Relaxed structures from a DFT study of Ruddlesden-Popper Sr5Ti4O13 with 1 Pb for Sr in 2 formula units; stress-free

They can include metastable forms, forms that only their symmetry keeps from distorting, and reference structures, such as a clean host or a free molecule. Many lattices were held, and may come from another functional. Learned potentials proposed many of the starting structures, and made any amorphous part.

A crystal, started in the Ruddlesden–Popper n = 4 structure (26 O, 1 Pb, 9 Sr and 8 Ti atoms), relaxed in PBEsol with the lattice free:
44
Lattice="3.8959 3.8839 -0.0124 3.8971 -3.8851 -0.0152 -1.8844 -1.9484 -17.9417" pbc="T T T"
Sr 0.066 -0.005 -17.945
O 2.189 -0.02 -16.108
O 3.986 -2.113 -16.021
Ti 5.886 -1.951 -16.01
Ti 1.992 -1.939 -16.011
O 0.089 -1.813 -16.007
O 1.892 -3.906 -15.924
Sr 3.932 -3.893 -14.081
O 2.05 -1.87 -14.068
Sr 3.939 -0.009 -14.096
O 2.044 1.827 -14.068
O 2.086 -3.905 -12.235
O 0.101 -2.026 -12.143
Ti 5.87 -1.959 -12.101
Ti 1.969 -1.941 -12.097
O 3.999 -1.898 -12.147
O 2.035 -0.019 -12.046
Sr 3.949 -0.012 -10.333
Pb 3.798 -3.885 -10.245
O 2.086 -2.115 -10.136
O 5.99 -1.816 -10.146
O 3.886 -0.055 -7.852
O 3.856 -3.841 -7.811
Sr 5.855 -1.945 -7.656
Sr 1.985 -1.952 -7.643
Ti 0.031 -0.007 -5.855
O 1.944 0.023 -5.865
Ti 3.926 -0.001 -5.905
O 5.835 -0.042 -5.86
O 3.924 1.931 -5.922
O 3.859 -1.949 -5.806
Sr 1.983 -1.944 -3.88
O -0.004 -0.085 -3.902
O 3.879 0.062 -3.913
Sr 1.981 1.943 -3.877
O 4.044 -1.957 -2.052
O 1.946 -0.165 -1.958
Ti 3.928 0.008 -1.976
O 5.844 0.136 -1.98
Ti 0.035 0.005 -1.941
O 3.743 1.93 -1.887
O 3.907 -3.81 -0.022
Sr 1.965 -1.942 -0.012
O 3.91 -0.103 -0.02

A crystal, started in the Ruddlesden–Popper n = 4 structure (26 O, 1 Pb, 9 Sr and 8 Ti atoms), relaxed in r2SCAN+rVV10 with the lattice free:
44
Lattice="3.8999 3.8911 -0.0132 3.9008 -3.892 -0.0148 -1.8856 -1.9492 -17.9784" pbc="T T T"
O 3.992 -2.053 -16.052
O 2.137 -0.012 -16.118
O 1.948 -3.904 -15.984
Ti 2.004 -1.954 -16.045
O 0.091 -1.862 -16.047
Ti 2.003 1.93 -16.033
O 2.049 -1.887 -14.1
Sr 0.051 -0.011 -14.1
Sr 3.959 -0.012 -14.131
O 2.054 1.861 -14.1
O 2.086 -3.906 -12.248
O 0.109 -2.012 -12.164
O 4.011 -1.907 -12.18
Ti 1.981 -1.948 -12.127
O 2.051 -0.013 -12.093
Ti 1.983 1.928 -12.119
Sr 3.954 -0.012 -10.353
Pb 3.805 -3.895 -10.264
O 2.104 -2.107 -10.162
O 6 -1.816 -10.174
O 3.895 -0.031 -7.863
O 3.859 -3.871 -7.821
Sr 1.965 -1.954 -7.662
Sr 5.853 -1.951 -7.675
Ti 3.912 -3.9 -5.878
O 1.944 0.01 -5.875
Ti 3.913 -0.004 -5.908
O 5.839 -0.024 -5.864
O 3.91 1.937 -5.903
O 3.877 -1.95 -5.837
Sr 1.96 -1.952 -3.883
O 0.006 -0.051 -3.906
O 3.887 0.038 -3.919
Sr 1.961 1.94 -3.882
O 3.998 -1.954 -2.024
O 1.956 -0.099 -1.955
Ti 3.908 -0.008 -1.977
O 5.857 0.083 -1.985
Ti 0.009 -0.005 -1.944
O 3.816 1.939 -1.916
O 3.91 -3.838 -0.022
Sr 1.957 -1.954 -0.011
O 3.922 -0.069 -0.02
Sr 1.952 1.939 -0.007

A crystal, started in the Ruddlesden–Popper n = 4 structure (26 O, 1 Pb, 9 Sr and 8 Ti atoms), relaxed in LDA with the lattice free:
44
Lattice="3.8551 3.8474 -0.0122 3.8561 -3.8483 -0.0148 -1.8657 -1.9297 -17.7883" pbc="T T T"
Sr 0.065 -0.013 -17.791
O 2.18 -0.014 -15.969
O 3.934 -2.111 -15.885
Ti 1.983 -1.934 -15.87
O 0.078 -1.765 -15.868
Ti 1.982 1.906 -15.857
O 1.838 -3.862 -15.789
Sr 3.902 -0.014 -13.967
O 2.02 -1.846 -13.947
Sr 0.043 -0.012 -13.938
O 2.014 1.814 -13.945
O 2.058 -3.864 -12.132
O 0.089 -2.008 -12.039
Ti 1.958 -1.929 -11.989
O 3.945 -1.872 -12.043
Ti 1.961 1.905 -11.981
O 1.999 -0.015 -11.943
Sr 3.91 -0.013 -10.243
Pb 3.773 -3.851 -10.148
O 5.919 -1.795 -10.053
O 2.056 -2.091 -10.043
O 3.826 -3.802 -7.751
O 3.847 -0.051 -7.791
Sr 1.959 -1.934 -7.58
Sr 5.791 -1.928 -7.592
Ti 3.876 -0.005 -5.853
O 3.897 1.916 -5.872
O 3.817 -1.928 -5.759
Ti 0.022 -0.01 -5.804
O 1.93 0.034 -5.813
O 5.781 -0.048 -5.815
Sr 1.954 -1.931 -3.852
O -0.001 -0.078 -3.87
O 3.849 0.066 -3.885
Sr 1.956 1.918 -3.851
O 4.037 -1.932 -2.034
Ti 3.876 -0.007 -1.957
O 5.79 0.168 -1.963
O 1.933 -0.184 -1.946
Ti 0.021 -0.007 -1.923
O 3.684 1.917 -1.875
O 3.867 -3.769 -0.022
Sr 1.944 -1.932 -0.01
O 3.866 -0.095 -0.021
